DFT results

Hf3S5Se [Cm], sheet, 1 layer | PBE+D3(BJ) | formation energy -1.5 eV per atom
AuCuSn2 [P-3m1] | DFT-LDA (remark: doubtful: it includes the strain energy of another functional's geometry) | formation energy 0.0 eV per atom
rhombohedral GeBi₂S₂Te₂ [R3̄m] | DFT (r2SCAN) (remark: doubtful: it includes the strain energy of another functional's geometry) | formation energy 0.0 eV per atom
tetragonal LaNiBN [P4/nmm] | PET-OMat-S (machine-learned potential) | formation energy -1.0 eV per atom
monoclinic lithium niobium oxide (LiNbO₃) [C2/c] | SevenNet-0 (machine-learned potential) | formation energy -2.5 eV per atom [observed: LiNbO3 (hexagonal, R3c): formation enthalpy = -1365.2 kJ/mol (298 K)]
orthorhombic Pt-Co-Ni compound Pt₂Co₅Ni [Immm] | DFT (PBEsol) | formation energy 0.0 eV per atom
triclinic MgSnGeSiN₄ [P1] | SevenNet-0 (machine-learned potential) | formation energy -0.4 eV per atom
trigonal In₃P₂As [P3m1] | DFT (PBEsol) | formation energy -0.2 eV per atom
ZnRh2O4 [Fd-3m] | DFT (r2SCAN) (remark: doubtful: it includes the strain energy of another functional's geometry) | formation energy -1.2 eV per atom
cubic calcium magnesium cobalt sulfide (CaMgCo₄S₈) [F4̄3m] | PET-OMat-S (machine-learned potential) | formation energy -0.7 eV per atom
monoclinic SnGeSeTe [Pm] | DFT-LDA (remark: doubtful: it includes the strain energy of another functional's geometry) | formation energy -0.2 eV per atom
Cd6ZnTe7 [Cm] | DFT-LDA (remark: doubtful: it includes the strain energy of another functional's geometry) | formation energy -0.3 eV per atom
TiNbB2 [Pmn21] | DFT (PBE) | formation energy -0.8 eV per atom
monoclinic hafnium tin sulfide (Hf₂SnS₆) [C2/m], 2D form, 1 layer thick | rSCAN (remark: doubtful: it includes the strain energy of another functional's geometry) | formation energy -1.3 eV per atom
cubic Ca₆SnGeO₂ [Fm3̄m] | MACE-MPA-0 (machine-learned potential) | formation energy -1.7 eV per atom
rhombohedral BiSbSe₂Te [R3m] | PBEsol+D3(BJ) (remark: doubtful: it includes the strain energy of another functional's geometry) | formation energy -0.3 eV per atom